According to ωB97M-V/C-PCM//B3LYP-D4, scission of the silicon–oxygen bond of Si(OH)₃-OC₂H₅, a cluster model of deposited SiO₂, by H₃PO₄ in water (3 additional explicit water molecules, 1 M etchant, associative pathway, not the lowest path found) (remark: this method missed its lab check) has a Gibbs free energy barrier at 25 °C (largest rise from the reactants or any preceding minimum) of 62.0 kJ mol⁻¹.
According to HSE06 on r²SCAN geometries, a Zn atom (bonded to 4 O; 3.25 Å from the defect) at interstitial H (charge +1; as a hydroxyl; nearest metals In at 2.5 Å, Zn at 2.6 Å, In at 2.6 Å, Zn at 2.7 Å and Zn at 2.8 Å) in amorphous oxide with a metal composition of In:Ga:Zn = 2:1:3 (remark: such values missed their lab check; a learned potential made the glass) has a zinc-67 quadrupolar coupling C_Q of -22.4 MHz.
At the HSE06 level, vanadium on the B site in c-BAs (charge-state-specific ground-state geometry) (remark: not checked against measurements) shows a ΔE^f (q = -1, EF = Ev, hydrostatic, ΔV/V0 = -1.5%) of 164 meV, a ΔE^f (q = -1, EF = Ev, hydrostatic, ΔV/V0 = +1.5%) of -164 meV, a formation energy relative to the unstrained crystal at -2% biaxial strain in the (001) plane, most stable orientation, defect charge -1, Fermi energy at the valence band edge of 213 meV, a formation enthalpy change of the defect in charge state -1 with uniaxial loading along [110] to -1% strain, preferred orientation, Fermi energy at the valence-band edge of 6 meV and a formation enthalpy change of the defect in charge state -1 with uniaxial loading along [110] to +1% strain, preferred orientation, Fermi energy at the valence-band edge of -136 meV.
According to BEEF-vdW on rev-vdW-DF2 geometries, an ordered monolayer of the phosphonic acid C8H19O3P (R-PO(OH)2 → RPO3H* + ½ H2, R = octyl) on bare Re(0001) (remark: not checked against measurements; a small difference, which magnifies errors) has a reaction energy per additional molecule as coverage goes from 3.81 to 4.36 nm⁻² (negative if favourable) of -2.1 eV and a reaction energy per additional molecule as coverage goes from 4.36 to 5.08 nm⁻² (negative if favourable) of -1.3 eV.
At the B3LYP-D4/C-PCM level, the first transition state in the aqueous cleavage of the Si-O bond of Si(OSiH3)(OH)F-OSiH3 (a cluster model of SiO2) by HO2⁻ (keeping its O-O bond) (3 further explicit waters, etchant at 1 mol/L, associative path; at this point: Si-O forms) shows a Si(central)–O(leaving) bond length of 1.632 angstrom, an imag. freq. (abs. value) of 106 cm^-1, a forming Si–O bond distance of 2.434 angstrom and a forming bond–leaving group bond angle of 81 deg.
At the PBEsol on r²SCAN+rVV10 geometries level, a shorted capacitor of polar (Pca21) Hf0.5Zr0.5O2 (001) between W(110) electrodes (8 cation planes thick, ordered alloy, bcc W strained to fit the film, abrupt single-domain model, polarization counted from cubic fluorite, with La in place of all the outermost cations and 1/2 O removed for each outermost cation at its top interface, at the bottom electrode) (remark: the same calculation in r2SCAN+rVV10 missed its lab check; includes any change in the interface's bonding) shows a change in electron Schottky barrier height on polarization reversal (P away from minus toward the electrode) of -0.45 eV.
At the r²SCAN+rVV10 level, the band of the scissor of SiH2 bonded to C and Si (one mode per cell) at the reacting site after the step SiH3CH3(g) → SiH2CH3* + H* (at the two atoms of one dimer (bare Si and bare Si)) on clean Si₀.₂₅Ge₀.₇₅(001)-2×1 slab (cell area 2.5 nm²) (remark: the product may have lower forms) shows a harmonic wavenumber of 933 cm^-1 and a harmonic wavenumber with deuterium substituted for hydrogen of 689 cm^-1.
According to harmonic transition-state theory on r²SCAN+rVV10//rev-vdW-DF2, the elementary step HCOOH* ⟶ COOH* + H* on a Ru(0001) surface precovered with 2,4-dimethylpentadienyl (C7H11) at 1.3 nm⁻² (1.59 nm² cell, dmpd: 2,4-dimethylpentadienyl) (remark: the same calculation in rev-vdW-DF2 missed its lab check on clean surfaces' barriers; the saddle has no imaginary mode on a rigid slab) has a log10 of the forward rate constant in s⁻¹ at 200 °C of 11.0, a log10 of the forward rate constant in s⁻¹ at 300 °C of 11.2, a log10 of the forward rate constant in s⁻¹ at 400 °C of 11.4 and a log10 of the reverse rate constant in s⁻¹ at 300 °C, per site at unit coverages of 2.0.
At the PBEsol on HSE06 geometries level, vanadium on the Ga site in beta-Ga₂O₃ (S = 1/2 center of charge +1 and roughly Cs symmetry, on the Ga site coordinated by 6 O at 2.00 Å on average) shows a total spin population on the Ga atoms of 0.03 electrons, a total spin population on the O atoms of 0.01 electrons and a total spin population on the V atoms of 0.96 electrons.
According to RPBE on rescaled r²SCAN geometries, a single O atom inserted into amorphous Ti₃₅Al₁₅N₅₀ (in one cell, at the most stable site, with nearby atoms Al 1.76, Ti 1.93, Al 2.00 Å away, without zero-point energy) (remark: not checked against measurements; a most stable site has a host atom moved to another place, and a lower one may have been missed; a learned potential made the glass) has a solution energy E_sol at the lowest-energy site (per atom, referenced to triplet O₂ gas) of -4.83 eV.
At the HSE06//r²SCAN+rVV10 level, initially pristine α-Al₂O₃(11̄02) after substitution of 2 Cl for each of 1.6 O atoms per nm² (1.22 nm² surface cell) (remark: a rebuilt layer, which a real surface needn't reach) shows a valence band maximum of the slab's upper half relative to vacuum of -8.35 eV and a lowest unoccupied eigenvalue of the upper half of the slab, aligned to the vacuum level of -2.20 eV.
At the r²SCAN+rVV10 level, a bilayer of GaSe-type GaInSe2 (Se-Ga-In-Se from the bottom) on SnSe2 with its upper layer shifted 1/6 of the cell's long diagonal from AbC CbbC stacking (A/B/C positions listed from the lowest plane, anions capitalized, commensurate cell from straining to a common lattice, AbC AccA is at 1/3) (remark: not checked against measurements) shows an energy relative to AbC AccA stacking of 49.63 meV per unit cell, a distance from the top atomic plane of the lower layer to the bottom atomic plane of the upper layer of 3.602 angstrom and an electrostatic potential difference (vacuum above minus vacuum below) of -219.4 mV.
According to r²SCAN, a Ga atom (bonded to 5 O at 1.86 to 2.05 Å) in amorphous In-Ga oxide (In:Ga = 1:2) (defect-free, quenched sample 6) (remark: such values missed their lab check; a learned potential made the glass) has a ⁷¹Ga quadrupolar coupling constant C_Q of 22.1 MHz and an asymmetry parameter of the nuclear quadrupole interaction of 0.06.
At the ωB97M-V/SMD//B3LYP-D4 level, the aqueous oxidation of the Si-Si bond of SiH2-Si on an edge of a ten-atom cage cut from silicon and capped with H, as on a (100) face (a cluster model of silicon) by ClO⁻ (3 further explicit waters, etchant at 1 mol/L, multistep oxidation) (remark: this method missed its lab check) shows an electronic energy change on forming the reactant complex from the isolated reactants of -37.4 kJ mol⁻¹, an electronic energy of TS1 (Si–O bond formation) relative to the isolated reactants of -24.4 kJ mol⁻¹, an E_elec rel. to isolated reactants (INT, adduct) of -28.4 kJ mol⁻¹, an electronic energy of the second transition state relative to the separated reactants (Si-O forms, Si-Si breaks and O-Cl breaks) of -3.7 kJ/mol and an electronic energy of the product complex relative to the isolated reactants of -485.9 kJ mol⁻¹.
At the CCSD(T)//ωB97X-D3(BJ) level, gaseous AlCl2(OCH2CF3) (name: dichloro(2,2,2-trifluoroethoxo)aluminium) (remark: not checked against measurements) shows an IP_vert of 11.46 eV, an IP_ad of 10.70 eV, an adiabatic EA of 1.19 eV and a first VDE of the corresponding monoanion of 2.89 eV.
At the r²SCAN level, an O atom (bonded to 3 In; 2.80 Å from the defect) at interstitial H (charge -1; as a hydroxyl; nearest metals Zn at 2.3 Å, Zn at 2.4 Å, In at 2.6 Å, Ga at 2.6 Å and Ga at 2.7 Å) in amorphous oxide with a metal composition of In:Ga:Zn = 2:3:1 (remark: such values missed their lab check; a learned potential made the glass; metals trap two of the electrons, and in HSE06 such forms are almost never as stable as charge +1; includes a lasting rearrangement of the glass) shows an electric quadrupole coupling constant C_Q of the O-17 nucleus of 4.86 MHz and an asymmetry parameter of the nuclear quadrupole interaction of 0.17.